Simulation summary

At the r2SCAN meta-GGA level, tetragonal CaY4Ga3 intermetallic (#140) shows a modulus of rigidity of 38 GPa and a tensile modulus of 94 GPa.
At the r²SCAN+U level, cubic V2SiO4 (#227) (temperature: 300) shows a 4-phonon to total scattering rate ratio τ_4ph⁻¹/τ_tot⁻¹ for heat-carrying modes (phonon BTE, r2SCAN+U, 300 K) of 8.5 % and a phonon mean free path at 50% cumulative lattice thermal conductivity at 300 K (BTE, r2SCAN+U) of 90.4 nm.